First-principles data

PBEsol gives w-AlN:La with La at 16.7% of cation sites ((0001) film, +2% biaxial strain, one Al<sub>40</sub>La<sub>8</sub>N<sub>48</sub> SQS, single-domain) (remark: the same calculation in r2SCAN+rVV10 missed its lab check) a d33,f (clamped film, out-of-plane) of 6.62 pm/V.
r²SCAN gives Ce-substituted Pca2₁ HfO<sub>2</sub>, 12.5% of cation sites (Hf<sub>28</sub>Ce<sub>4</sub>O<sub>64</sub> SQS (one configuration), (111) film, in-plane strain -2% biaxial, single domain, long axis labelled 1, polarization axis labelled 3 with its sense taken from the fluorite parent) (remark: not checked against measurements) a d33,f (clamped film, out-of-plane) of -3.96 pm/V.
r²SCAN predicts that Ti-substituted Pca2₁ Hf<sub>0.5</sub>Zr<sub>0.5</sub>O<sub>2</sub>, 6.25% of cation sites (Hf<sub>15</sub>Zr<sub>15</sub>Ti<sub>2</sub>O<sub>64</sub> SQS (one configuration), (111) film, in-plane strain 0% biaxial, single domain, long axis labelled 1, polarization axis labelled 3 with its sense taken from the fluorite parent) (remark: not checked against measurements) has a d33,f (clamped film, out-of-plane) of -2.71 pm/V.
LDA predicts that wurtzite AlN with Ca on 16.7% of the cation sites and Ti on 16.7% of the cation sites ((0001) film at -1% biaxial strain, one quasi-random Al32Ca8Ti8N48 cell, single domain) (remark: the same calculation in r2SCAN+rVV10 missed its lab check) has a d33,f (clamped film, out-of-plane) of 6.10 pm/V.
PBEsol predicts that w-Al<sub>0.67</sub>Sc<sub>0.33</sub>N:Y with Y at 8.33% of cation sites ((0001) film, +2% biaxial strain, one Al<sub>28</sub>Sc<sub>16</sub>Y<sub>4</sub>N<sub>48</sub> SQS, single-domain) (remark: the same calculation in r2SCAN+rVV10 missed its lab check) has a d33,f (clamped film, out-of-plane) of 28.09 pm/V.
r²SCAN gives Ba-doped polar orthorhombic ZrO<sub>2</sub> (Pca2₁) with Ba on 3.12% of cation sites and charge-compensating vacancies on 1.56% of O sites (Zr<sub>31</sub>BaO<sub>63</sub> SQS (one configuration), (111) film, in-plane strain +1% biaxial, single domain, long axis labelled 1, polarization axis labelled 3 with its sense taken from the fluorite parent) (remark: not checked against measurements) a d33,f (clamped film, out-of-plane) of -2.61 pm/V.
r²SCAN+rVV10 gives wurtzite AlN with Zn on 16.7% of the cation sites and Hf on 16.7% of the cation sites ((0001) film at 0% biaxial strain, one quasi-random Al32Zn8Hf8N48 cell, single domain) (remark: this method missed its lab check) a d33,f (clamped film, out-of-plane) of 7.95 pm/V.
r²SCAN gives polar orthorhombic (Pca21) HfO<sub>2</sub> with La on 6.25% of the cation sites and Ta on 6.25% of the cation sites (Hf<sub>28</sub>La<sub>2</sub>Ta<sub>2</sub>O<sub>64</sub> SQS (one configuration), (001) film, in-plane strain +2% biaxial, single domain, long axis labelled 1, polarization axis labelled 3 with its sense taken from the fluorite parent) (remark: not checked against measurements) a d33,f (clamped film, out-of-plane) of -8.39 pm/V.
r²SCAN gives w-AlN:Gd with Gd at 16.7% of cation sites ((0001) film, +1% biaxial strain, one Al<sub>40</sub>Gd<sub>8</sub>N<sub>48</sub> SQS, single-domain) (remark: the same calculation in r2SCAN+rVV10 missed its lab check) a d33,f (clamped film, out-of-plane) of 6.06 pm/V.
LDA gives La-doped polar orthorhombic HfO<sub>2</sub> (Pca2₁) with La on 6.25% of cation sites and charge-compensating vacancies on 1.56% of O sites (Hf<sub>30</sub>La<sub>2</sub>O<sub>63</sub> SQS (one configuration), (111) film, in-plane strain -2% biaxial, single domain, long axis labelled 1, polarization axis labelled 3 with its sense taken from the fluorite parent) (remark: not checked against measurements) a d33,f (clamped film, out-of-plane) of -4.19 pm/V.
PBEsol gives Mg-doped polar orthorhombic ZrO<sub>2</sub> (Pca2₁) with Mg on 3.12% of cation sites and charge-compensating vacancies on 1.56% of O sites (Zr<sub>31</sub>MgO<sub>63</sub> SQS (one configuration), (001) film, in-plane strain -1% biaxial, single domain, long axis labelled 1, polarization axis labelled 3 with its sense taken from the fluorite parent) (remark: not checked against measurements) a d33,f (clamped film, out-of-plane) of -2.76 pm/V.
r²SCAN gives Ce-substituted Pca2₁ HfO<sub>2</sub>, 6.25% of cation sites (Hf<sub>30</sub>Ce<sub>2</sub>O<sub>64</sub> SQS (one configuration), (001) film, in-plane strain -2% biaxial, single domain, long axis labelled 1, polarization axis labelled 3 with its sense taken from the fluorite parent) (remark: not checked against measurements) a d33,f (clamped film, out-of-plane) of -1.72 pm/V.